{"compound": "aqueous oxidation of the Si-H bond of Si(CH3)3-H (a cluster model of hydrogen-rich SiC or SiCO) by HO2⁻", "system": "1 M etchant, +3 explicit H2O, multi-step oxidation", "method": "ωB97M-V/SMD//B3LYP-D4", "remark": "this method missed its lab check", "gas-phase electronic term ΔE‡_gas of the Gibbs energy of activation at 25 °C [kJ mol⁻¹]": 54.4, "implicit solvation term in ΔG‡ (25 °C) [kJ mol⁻¹]": 18.3, "ZPE contribution to ΔG‡ at 25 °C [kJ mol⁻¹]": -8.0, "thermal enthalpy term ΔH‡_therm of the Gibbs energy of activation at 25 °C [kJ mol⁻¹]": 2.7, "entropy term (-TΔS) of the free energy barrier at 25 °C [kJ mol⁻¹]": 44.2}
{"compound": "the aqueous cleavage of the Si-O bond of Si(OSiH3)(OH)2-OH (a cluster model of SiO2) by water", "system": "3 further explicit waters, in pure water, associative path", "method": "ωB97M-V/SMD//B3LYP-D4", "remark": "this method missed its lab check", "gas-phase electronic term ΔE‡_gas of the Gibbs energy of activation at 25 °C [kJ mol⁻¹]": 5.3, "implicit solvation term in ΔG‡ (25 °C) [kJ mol⁻¹]": 10.2, "ZPE contribution to ΔG‡ at 25 °C [kJ mol⁻¹]": 17.0, "thermal enthalpy term ΔH‡_therm of the Gibbs energy of activation at 25 °C [kJ mol⁻¹]": -6.8, "entropy term (-TΔS) of the free energy barrier at 25 °C [kJ mol⁻¹]": 59.2}
{"compound": "cleavage of the W–O bond by HBr in water for the WO₂(OH)-OWO₂OH cluster model of WO₃", "system": "route starting with metal binding of the new group, in 1 M pre-associated etchant with 3 extra explicit solvent waters", "method": "ωB97M-V/SMD//B3LYP-D4", "remark": "this method missed its lab check; the metal has fewer neighbors than in many solids, so may react far more easily than its film; the metal may hold too few waters; ωB97M-V's barriers on metals are below measured ones; forms with a further bridge, which can be much lower, were left out", "gas-phase electronic term ΔE‡_gas of the Gibbs energy of activation at 25 °C [kJ mol⁻¹]": -18.3, "implicit solvation term in ΔG‡ (25 °C) [kJ mol⁻¹]": 82.5, "ZPE contribution to ΔG‡ at 25 °C [kJ mol⁻¹]": -7.5, "thermal enthalpy term ΔH‡_therm of the Gibbs energy of activation at 25 °C [kJ mol⁻¹]": -3.3, "entropy term (-TΔS) of the free energy barrier at 25 °C [kJ mol⁻¹]": 5.3}
{"compound": "Si-C scission of SiF₃-CH₂Cl by undissociated HF in water, modelling a low-k film before or after plasma exposure", "system": "explicit solvation by 3 further H2O, 1 mol dm⁻³ etchant, by an associative mechanism", "method": "ωB97M-V/SMD//B3LYP-D4", "remark": "this method missed its lab check", "gas-phase electronic term ΔE‡_gas of the Gibbs energy of activation at 25 °C [kJ mol⁻¹]": 177.9, "implicit solvation term in ΔG‡ (25 °C) [kJ mol⁻¹]": -115.3, "ZPE contribution to ΔG‡ at 25 °C [kJ mol⁻¹]": 5.5, "thermal enthalpy term ΔH‡_therm of the Gibbs energy of activation at 25 °C [kJ mol⁻¹]": -3.1, "entropy term (-TΔS) of the free energy barrier at 25 °C [kJ mol⁻¹]": 59.5}
{"compound": "NH₃-assisted hydrolysis of the Si-O bond in Si(OH)₃-OB(OH)₂ (a borosilicate glass cluster model) in aqueous solution", "system": "explicit solvation by 3 further H2O, 1 mol dm⁻³ etchant, by an associative mechanism", "method": "ωB97M-V/SMD//B3LYP-D4", "remark": "this method missed its lab check", "gas-phase electronic term ΔE‡_gas of the Gibbs energy of activation at 25 °C [kJ mol⁻¹]": -4.8, "implicit solvation term in ΔG‡ (25 °C) [kJ mol⁻¹]": -23.0, "ZPE contribution to ΔG‡ at 25 °C [kJ mol⁻¹]": 20.2, "thermal enthalpy term ΔH‡_therm of the Gibbs energy of activation at 25 °C [kJ mol⁻¹]": -6.2, "entropy term (-TΔS) of the free energy barrier at 25 °C [kJ mol⁻¹]": 67.4}
{"compound": "silicon nitride wet-etch step in which H2O cleaves the Si-N bond of the model cluster Si(NH₂)₂(OH)-NHSiH₃ in aqueous solution", "system": "associative route in pure H₂O, 4 explicit waters in addition to the reactants", "method": "ωB97M-V/SMD//B3LYP-D4", "remark": "this method missed its lab check; ωB97M-V's Si-N barriers are far below those from measured etch rates", "gas-phase electronic term ΔE‡_gas of the Gibbs energy of activation at 25 °C [kJ mol⁻¹]": 57.5, "implicit solvation term in ΔG‡ (25 °C) [kJ mol⁻¹]": -60.5, "ZPE contribution to ΔG‡ at 25 °C [kJ mol⁻¹]": 7.6, "thermal enthalpy term ΔH‡_therm of the Gibbs energy of activation at 25 °C [kJ mol⁻¹]": -5.6, "entropy term (-TΔS) of the free energy barrier at 25 °C [kJ mol⁻¹]": 59.3}
{"compound": "aqueous Ge-O scission with OH⁻ as the etching species (Ge(OH)₃-OGe(OH)₃ cluster for GeO₂)", "system": "no additional explicit waters, 1 M etchant, associative pathway", "method": "ωB97M-V/SMD//B3LYP-D4", "remark": "this method missed its lab check; with so few waters the barrier may be far off", "gas-phase electronic term ΔE‡_gas of the Gibbs energy of activation at 25 °C [kJ mol⁻¹]": 37.6, "implicit solvation term in ΔG‡ (25 °C) [kJ mol⁻¹]": -1.0, "ZPE contribution to ΔG‡ at 25 °C [kJ mol⁻¹]": -2.6, "thermal enthalpy term ΔH‡_therm of the Gibbs energy of activation at 25 °C [kJ mol⁻¹]": -0.9, "entropy term (-TΔS) of the free energy barrier at 25 °C [kJ mol⁻¹]": 0.3}
{"compound": "aqueous cleavage of the Si-O bond of SiF3-OAl(OH)3⁻ (a cluster model of a silicate of Al) by water", "system": "associative route in pure H₂O, 3 explicit waters in addition to the reactants", "method": "ωB97M-V/SMD//B3LYP-D4", "remark": "this method missed its lab check; the metal has fewer neighbors than in many solids, so may react far more easily than its film; the metal may hold too few waters; forms with a further bridge, which can be much lower, were left out", "gas-phase electronic term ΔE‡_gas of the Gibbs energy of activation at 25 °C [kJ mol⁻¹]": -40.6, "implicit solvation term in ΔG‡ (25 °C) [kJ mol⁻¹]": 19.0, "ZPE contribution to ΔG‡ at 25 °C [kJ mol⁻¹]": 12.7, "thermal enthalpy term ΔH‡_therm of the Gibbs energy of activation at 25 °C [kJ mol⁻¹]": -7.1, "entropy term (-TΔS) of the free energy barrier at 25 °C [kJ mol⁻¹]": 64.1}
{"compound": "neutral W–O bond hydrolysis in WO₂(OH)–OWO₂OH (WO₃ cluster model) in water", "system": "+4 explicit H2O, pure H2O, hydrolysis", "method": "ωB97M-V/SMD//B3LYP-D4", "remark": "this method missed its lab check; the metal has fewer neighbors than in many solids, so may react far more easily than its film; the metal may hold too few waters; ωB97M-V's barriers on metals are below measured ones; forms with a further bridge, which can be much lower, were left out", "gas-phase electronic term ΔE‡_gas of the Gibbs energy of activation at 25 °C [kJ mol⁻¹]": 19.1, "implicit solvation term in ΔG‡ (25 °C) [kJ mol⁻¹]": 31.5, "ZPE contribution to ΔG‡ at 25 °C [kJ mol⁻¹]": -6.7, "thermal enthalpy term ΔH‡_therm of the Gibbs energy of activation at 25 °C [kJ mol⁻¹]": -0.3, "entropy term (-TΔS) of the free energy barrier at 25 °C [kJ mol⁻¹]": -0.7}
{"compound": "Si-O bond-breaking step in wet etching of low-k OSG (modeled by the Si(CH₃)₂(OH)-OSi(OH)₃ cluster) by aqueous F⁻", "system": "explicit solvation by 3 further H2O, 1 mol dm⁻³ etchant, by an associative mechanism", "method": "ωB97M-V/SMD//B3LYP-D4", "remark": "this method missed its lab check", "gas-phase electronic term ΔE‡_gas of the Gibbs energy of activation at 25 °C [kJ mol⁻¹]": -99.8, "implicit solvation term in ΔG‡ (25 °C) [kJ mol⁻¹]": 83.6, "ZPE contribution to ΔG‡ at 25 °C [kJ mol⁻¹]": 20.5, "thermal enthalpy term ΔH‡_therm of the Gibbs energy of activation at 25 °C [kJ mol⁻¹]": -7.5, "entropy term (-TΔS) of the free energy barrier at 25 °C [kJ mol⁻¹]": 73.3}
{"compound": "rupture of the Si–N linkage upon OH⁻ attack on Si(OH)₃–NHSiH₃ (a molecular model of silicon nitride) in aqueous media", "system": "explicit solvation by 6 further H2O, 1 mol dm⁻³ etchant, by an associative mechanism", "method": "ωB97M-V/SMD//B3LYP-D4", "remark": "this method missed its lab check; ωB97M-V's Si-N barriers are far below those from measured etch rates", "gas-phase electronic term ΔE‡_gas of the Gibbs energy of activation at 25 °C [kJ mol⁻¹]": 39.7, "implicit solvation term in ΔG‡ (25 °C) [kJ mol⁻¹]": 21.8, "ZPE contribution to ΔG‡ at 25 °C [kJ mol⁻¹]": -5.3, "thermal enthalpy term ΔH‡_therm of the Gibbs energy of activation at 25 °C [kJ mol⁻¹]": -5.0, "entropy term (-TΔS) of the free energy barrier at 25 °C [kJ mol⁻¹]": 12.3}
{"compound": "the aqueous cleavage of the Si-O bond of Si(CH3)(OH)2-OSiH3 (a cluster model of a low-k organosilicate) by HF", "system": "4 further explicit waters, etchant at 1 mol/L, associative path", "method": "ωB97M-V/SMD//B3LYP-D4", "remark": "this method missed its lab check", "gas-phase electronic term ΔE‡_gas of the Gibbs energy of activation at 25 °C [kJ mol⁻¹]": -21.5, "implicit solvation term in ΔG‡ (25 °C) [kJ mol⁻¹]": 20.2, "ZPE contribution to ΔG‡ at 25 °C [kJ mol⁻¹]": 11.7, "thermal enthalpy term ΔH‡_therm of the Gibbs energy of activation at 25 °C [kJ mol⁻¹]": -2.7, "entropy term (-TΔS) of the free energy barrier at 25 °C [kJ mol⁻¹]": 59.1}